{"formula": "Si3N4 glass", "case": "reaction Si-N + H2S → Si-SH + H-N of one molecule with one Si-N bond, for one 1.82 Å Si–N bond chosen for its low-energy transition state, attacked Si coordinated by 4 N, leaving N by 3 Si, Si–N–Si angles 90° and 134° to that bond", "xc": "r2SCAN+rVV10", "remark": "a learned potential made the glass; other bonds change too", "reaction-energy zero-point correction ΔZPE (free gas and pristine glass as reference) [eV]": 0.19}
{"formula": "rutile TiO2 supercell (8 formula units) with 6 Hf substituting for Ti", "case": "one SQS supercell relaxed to zero stress, Cm symmetry, parent rutile axes, a ≤ b", "xc": "LDA", "remark": "the same calculation in PBEsol on the r2SCAN+rVV10 structure missed its lab check", "high-frequency dielectric constant along a": 5.13, "optical dielectric constant along the b axis": 5.13, "clamped-ion dielectric constant in the c direction": 5.85}
{"formula": "B4 ZnO", "case": "vacant zinc site (Va(Zn)), charge -2, atom: Zn with 4 O at 1.88 to 2.02 Å, 3.2 Å from the defect", "xc": "HSE06 ΔSCF on r2SCAN geometries", "remark": "such values missed their lab check, which had only other elements", "Zn 2p XPS chemical shift relative to the defect-free host [eV]": -1.05}
{"formula": "amorphous In-Ga-Zn-O (In:Ga:Zn = 1:3:6)", "case": "O atom (bonded to 2 Ga and 2 Zn; 3.80 Å from the defect) at interstitial H (charge -1; as a hydroxyl; nearest metals Zn at 2.4 Å, Zn at 2.4 Å, Zn at 2.6 Å, Ga at 2.7 Å and Ga at 2.8 Å)", "xc": "HSE06 on r2SCAN geometries", "remark": "such values missed their lab check; a learned potential made the glass; metals trap two of the electrons, and in HSE06 such forms are almost never as stable as charge +1; includes a lasting rearrangement of the glass", "¹⁷O C_Q [MHz]": 2.96}
{"formula": "otherwise H-terminated Ge(110)", "case": "reaction SiH2Cl* + H* → SiH2* + HCl(g) (elimination from an adsorbed fragment; the group's Cl leaves with the other site's H) at two bonded surface atoms (Ge-SiH2Cl and Ge-H), 1.36 nm² supercell", "xc": "HSE06-D3(BJ)//r2SCAN+rVV10", "remark": "not checked against measurements", "E_rxn to the isolated products, best site sampled [eV]": 2.47}
{"formula": "F-terminated Si(111) (one F per top-layer Si atom)", "case": "Cl atom (in Cl3Hf; bonded to Hf; one of 3 alike) of reacted HfCl4 (split into Cl3FHf (with F from the slab, on F) and Cl (on Si)), adsorbed at a surface density of 0.87 × 10¹⁴ per cm²", "xc": "r2SCAN ΔSCF on r2SCAN+rVV10 geometries", "remark": "not checked against measurements; an idealized termination; other products may be lower", "ΔE_B(Cl 2p3/2) relative to Hf-bonded Cl in HfCl4 gas [eV]": -0.99, "initial-state term of ΔE_B(Cl 2p3/2) relative to Cl attached to Hf in HfCl4 gas [eV]": 0.11, "Cl 2p3/2 BE shift due to final-state effects, referenced to Cl bound to Hf in HfCl4 vapor [eV]": -1.10}
{"formula": "CuAl2", "sg": "I4/mcm", "case": "boron in an interstitial position (B(i)), minimum-energy position, 5 Al and 2 Cu around B, α-B (rhombohedral) as the reservoir", "xc": "r2SCAN", "remark": "not checked against measurements", "solution energy E_sol excluding zero-point energy [eV]": 1.11}
{"formula": "loss of Cl⁻ from RuFCl on gas-phase electron attachment to leave neutral RuF", "xc": "ωB97M-V//ωB97X-D3(BJ)", "remark": "not checked against measurements", "thermodynamic threshold (T = 0 K) [eV]": 0.52}
{"formula": "Re2Al", "sg": "I4/mmm", "case": "Al on Re's site paired with one Re vacancy", "xc": "PBEsol", "remark": "the same calculation in r2SCAN missed its lab check on diffusion in compounds", "activation energy for migration within the ab plane [eV]": 2.39, "E_a for diffusion in the a–b plane, formation energy included, stoichiometric material at 300 °C [eV]": 5.53}
{"formula": "the gas-phase reaction Al(CH3CH2CH2CH2)(CH3)2 → Al(CH3CH2CH2CH2)(CH3) + CH3", "xc": "a collision-limit estimate on CCSD(T)//PBE0-D3(BJ) with Lindemann falloff", "remark": "not checked against measurements", "log10 of an upper bound on the rate constant in s⁻¹ at 300 °C, in 100 Pa of N2": -13.3}
{"formula": "gas-phase ligand-exchange reaction Ga(C2H5)3 + AlH3 → GaH(C2H5)2 + AlH2(C2H5)", "xc": "ωB97M-V//ωB97X-D3(BJ)", "remark": "not checked against measurements", "H(products) − H(reactants) at 298 K [kJ/mol]": -9.5, "molar Gibbs energy change on reaction at 100 °C and a pressure of 1 bar [kJ/mol]": -23.1, "molar Gibbs energy change on reaction at 200 °C and a pressure of 1 bar [kJ/mol]": -27.3, "molar Gibbs energy change on reaction at 300 °C and a pressure of 1 bar [kJ/mol]": -31.6, "molar Gibbs energy change on reaction at 400 °C and a pressure of 1 bar [kJ/mol]": -36.0}
{"formula": "*Ta(NH2)I4 → *Ta(HI)(NH)I3 on ε-TaN(10-11) (N-terminated)", "xc": "r2SCAN+rVV10//rev-vdW-DF2", "remark": "the same calculation in rev-vdW-DF2 missed its lab check; the barrier may be far too high, as the path may not begin at the reactant's lowest pose; only an estimate, as no saddle converged; a reactant or product has no intact minimum", "activation energy from the adsorbed reactant [eV]": 3.35}
{"formula": "Ni2B", "sg": "I4/mcm", "case": "(001) single crystal, transport along [100], fully diffuse surface scattering (p = 0)", "xc": "r2SCAN + a Boltzmann size-effect model", "remark": "not checked against measurements; its bulk resistivity comes from a calculation that missed its lab check", "thin-film resistivity at 295 K and 5 nm thickness [μΩ cm]": 15.9, "thin-film resistivity at 295 K and 10 nm thickness [μΩ cm]": 13.2, "thin-film resistivity at 295 K and 20 nm thickness [μΩ cm]": 11.4}
{"formula": "a-InGaZnO4 cooled at a rate of 270 × 10¹² K/s", "case": "Zn atom (bonded to 4 O; 3.69 Å from the defect) at an O vacancy (charge 0; the missing O was bonded to 2 In, 1 Ga and 1 Zn; nearest metals Ga at 1.5 Å, Zn at 2.2 Å, In at 2.3 Å, In at 2.8 Å and Ga at 3.3 Å)", "xc": "LAK on r2SCAN geometries", "remark": "such values missed their lab check; a learned potential made the glass", "nuclear quadrupole coupling constant C_Q of ⁶⁷Zn [MHz]": 24.6}
{"formula": "Si0.5Ge0.5(100)(2×1) with two H per dimer (one on each atom)", "case": "etch step (*Ge)2Si(OH)2 + H2O(g) + H2O(g) → (*Ge)Si(OH)3 + *GeH + H2O(g) (H2O breaking the Si-Ge back bond, with a second H2O as the proton's relay; once the site has reacted with 1 H2O), Si center, neighbors before reaction O (1.64 Å), O (1.65 Å), Ge (2.38 Å) and Ge (2.39 Å), scission of the 2.38 Å bond, 1.22 nm² cell", "xc": "r2SCAN+rVV10", "remark": "one random arrangement of the alloy; the saddle covers only part of the step", "change in zero-point energy from the adsorbed reactant to the transition state [eV]": -0.04, "vibrational zero-point correction to the saddle-point energy relative to the infinitely separated reactants [eV]": 0.17}
{"formula": "3C-SiC", "sg": "F-43m", "case": "Sb on C's site, charge +1, no free-carrier scattering, 1e20 defects/cm³", "xc": "PBEsol (partly with r2SCAN force constants) + T-matrix and Boltzmann transport", "remark": "the same calculation in r2SCAN missed its lab check on dopants that give free carriers; the defect's scattering is probably a little low", "mode-averaged phonon-defect scattering rate at ν = 2 THz [ns⁻¹]": 2.3, "mode-averaged phonon-defect scattering rate at ν = 3 THz [ns⁻¹]": 44, "mode-averaged phonon-defect scattering rate at ν = 4 THz [ns⁻¹]": 680, "mode-averaged phonon-defect scattering rate at ν = 6 THz [ns⁻¹]": 69, "mode-averaged phonon-defect scattering rate at ν = 8 THz [ns⁻¹]": 130, "mode-averaged phonon-defect scattering rate at ν = 12 THz [ns⁻¹]": 110}